Calculated properties

- (001)-oriented SrRuO3/P4mm-PbZr0.5Ti0.5O3/SrRuO3 heterostructure with SrO-terminated electrodes under short-circuit boundary conditions, 17 cation planes thick, ending in (Zr,Ti)O2, ordered alloy, cubic perovskite SrRuO3 strained to fit the film, abrupt single-domain model: LDA on r2SCAN+rVV10 geometries (remark: the same calculation in r2SCAN+rVV10 missed its lab check; sensitive to spin; a band edge is near the Fermi level in r2SCAN+rVV10, so carriers may spill into the film; includes any change in the interface's bonding) change in the interfacial barrier E_C − E_F on ferroelectric switching (P away from minus toward the electrode) 1.82 eV
- RuF2(OH)3(H2O)²⁻ (aq), doublet state, octahedral geometry: ωB97M-V/SMD//B3LYP-D4 with no outer waters IAO partial charge of Ru 1.37 e, mean IAO charge of the coordinated fluorine atoms -0.77 e, average OH ligand charge (IAO) -0.65 e, IAO charge on the water ligand 0.13 e, IAO partial charge of the most positively charged hydrogen atom 0.429 e, spin population at the Ru center 0.89
- B1 MgO, rhenium incorporated on the magnesium sublattice (Re_Mg): r2SCAN with HSE06 band edges (remark: such peaks were too low in GaN) free-to-bound emission peak (radiative hole capture, initial q = +1) 2.40 eV
- clean NiSi(010) surface (indexed in Pnma with b as the shortest axis), Cl atom (in Cl3OW; bonded to W, and to Ni of the surface; one of 2 alike) of reacted WOCl4 (split into Cl3OW (on Ni and Si) and Cl (on Si)), surface coverage 0.89 nm⁻²: r2SCAN+rVV10 (remark: the thin slab distorts; the surface is metastable, as it has a lower form; other products may be lower) Cl–W bond length 2.42 Å, Cl(adsorbate)-Ni(surface) bond distance 2.32 Å, vertical position with respect to the top non-H surface atom prior to adsorption 2.3 Å
- reaction Ru(C6H6)(chd)* → Ru(chd)* + C6H6* on Ru(0001) precovered with 7.5 H per nm², 1.59 nm² cell, chd: 1,3-cyclohexadiene: harmonic transition-state theory on rev-vdW-DF2 (remark: this method missed its lab check on clean surfaces' barriers; the path may rise further; any barrier to entering the layer is left out; only an estimate, as no saddle converged; may be too fast, as any rise to the separated fragments isn't counted) log10 of the probability of reaction per impinging gas molecule at 300 °C, provided the layer does not block it -0.1
- β-Si3N4 in P63/m, hexagonal, arsenic incorporated on the silicon sublattice (As_Si), charge -3, atom: Si with 4 N at 1.71 to 1.79 Å and 1 As at 2.39 Å, 2.4 Å from the defect: PBEsol ΔSCF on r2SCAN geometries (remark: such values missed their lab check; the frozen core may make Si's shifts 10 to 20% too large) Si 2p XPS chemical shift relative to the defect-free host -2.10 eV
- NaAuGe in Imm2, orthorhombic, r²SCAN geometry, a < b < c setting: LAK + Boltzmann transport with a constant mean free path (remark: the same calculation in r2SCAN missed its lab check; so anisotropic that a polycrystal's value can lie far from the mean) 295 K ordinary Hall coeff. (low field, B along a, − for electrons, + for holes) 2.42 ×10⁻¹⁰ m³/C, ordinary Hall effect (OHE) coefficient in a weak b-axis magnetic field at 295 K (negative for electrons) 2.36 ×10⁻¹⁰ m³/C, ordinary weak-field Hall coefficient at 295 K with the field along the c axis (negative for electron-like carriers) 4.33 ×10⁻¹⁰ m³/C, direction-averaged ordinary low-field Hall coefficient R_H at 295 K (negative for electrons) 3.04 ×10⁻¹⁰ m³/C
- dissociative electron capture by gaseous MoCl2I to give MoCl2 + I⁻: r2SCAN-D4//ωB97X-D3(BJ) (remark: not checked against measurements) reaction threshold energy from thermochemistry at 0 K -0.28 eV
- the gas-phase reaction MnCp(CO)2(py) → MnCp(CO)(py) + CO, py: pyridine: a collision-limit estimate on CCSD(T)//PBE0-D3(BJ) (remark: not checked against measurements; a ground state's spin is unsure) upper-bound log10 k(p→∞) at 200 °C, with k in s⁻¹ -0.7, upper-bound log10 k(p→∞) at 300 °C, with k in s⁻¹ 2.8, upper-bound log10 k(p→∞) at 400 °C, with k in s⁻¹ 5.3
- gas-phase reaction cyclo[C(O)CH2CHCHCHCHCHCH] → cyclo[C(O)CHCHCHCHCHCHCH] + H: r2SCAN+rVV10//PBE0-D3(BJ) (remark: a species has a lower, rearranged form) reaction enthalpy Δ_rH at T = 298 K 336.2 kJ/mol
- amorphous In-Ga-Zn oxide (In:Ga:Zn = 1:3:6), O atom (neighbours Ga at 1.85 Å (which has 4 O), Zn at 2.01 Å (4 O), Zn at 2.04 Å (3 O), Zn at 2.29 Å (4 O); 3.11 Å from the defect) at an O vacancy (charge 0; the missing O was bonded to 1 In and 2 Zn; nearest metals Zn at 1.6 Å, Zn at 1.7 Å, In at 1.9 Å, Zn at 3.0 Å and Zn at 3.0 Å): LAK ΔSCF on r2SCAN geometries (remark: not checked against measurements; a learned potential made the glass) O 1s core-level binding energy shift relative to the O average in the defect-free film -0.21 eV
- CO on freestanding 1L-WSe2, molecularly adsorbed at 0.66 per nm²: r2SCAN+rVV10 Bader charge on the adsorbate (net, positive for electron loss) -0.01 e, change in vacuum level on adsorption 0.00 eV